Co4FePt3 (I4/mmm) by DFT (PBE) => DOS(EF) 1.191 states/eV per atom, maximum atom-resolved spin moment 2.988 Bohr magnetons
Ta2MoCo9 (R3m) by LAK (remark: doubtful: it includes the strain energy of another functional's geometry) => E_form 0.3 eV per atom
tetragonal perovskite barium metatitanate by DFT (PBE) => length of lattice vector a 3.996 angstrom, cell length c 4.227 angstrom, mass density 5.735 g/cm^3, nearest-neighbor distance averaged over all atoms 2.093 angstrom, minimum first-shell coordination distance d_min of Ba 2.820 angstrom, distance from Ba to its farthest first-shell neighbor 3.000 angstrom; vs measured: a = 3.99, c = 4.03 Å (tetragonal perovskite, 298 K, diffraction), density 6000 kg/m³ (tetragonal)
nickel by DFT (PBEsol) => magnetic moment per atom 0.6 μ_B/atom; vs measured: saturation moment per atom 0.6 μB (bulk)
TiWRu2 (P4/mmm), +3% biaxial strain in the (001) plane, other dimensions held by DFT (PBEsol) => DOS within ~0.2 eV of EF 0.796 states/eV per atom, average electron speed at the Fermi level 3.883 10⁵ m/s, strain energy per atom 45.43 meV/atom, half-trace of the in-plane stress tensor (compression negative) 16.48 GPa
CdZn3S2Se2 (P3m1), -2.4% biaxial strain in the (0001) plane by GLLB-SC => hole eff. mass (directional harmonic avg.) 0.422 m₀
ordered Cd0.5Zn0.5S (R3m), ε_biax = -1% in the (10-10) plane by Stillinger-Weber (force field) (remark: without LO-TO splitting) => top zone-centre optical mode 458 cm⁻¹
CdBi2Se4, isolated sheet, same cell size and shape as PbBi2Se4 by PBE+SOC => VBM depth below vacuum 5.7 eV
YScIn2N4 (P-1) by SevenNet-l3i5 (machine-learned potential) => volume 13 Å³/atom
K2Sn2Se5 (C2/c), at a pressure of 3 GPa by HSE06@PBE => calculated electronic band gap 1.6 eV
CdZn2Se3 (P3m1) by HSE06@PBE => calculated electronic band gap 1.7 eV
InAl5N6 (Cm), ε_biax = +2.4% in the (100) plane by revTPSS => strain energy per atom 13.04 meV/atom, half-trace of the in-plane stress tensor (compression negative) 7.684 GPa
ordered W0.5Mo0.5Ru3 (P-6m2), ε_biax = +3% in the (0001) plane by DFT-LDA => DOS within ~0.2 eV of EF 1.031 states/eV per atom
hexagonal WSi2 (P6222) by hybrid DFT (HSE06) => calculated Eg^dir 1.144 eV
Ti3MoN2 (Imm2) by DFT (r2SCAN) => length of lattice vector a 4.170 angstrom, lattice parameter b 4.175 angstrom, cell length c 8.593 angstrom, mass density 5.940 g/cm^3, nearest-neighbor distance averaged over all atoms 2.026 angstrom, minimum first-shell coordination distance d_min of N 1.983 angstrom
KZnLaH6 (P3m1) by HSE06@PBE => calculated electronic band gap 2.9 eV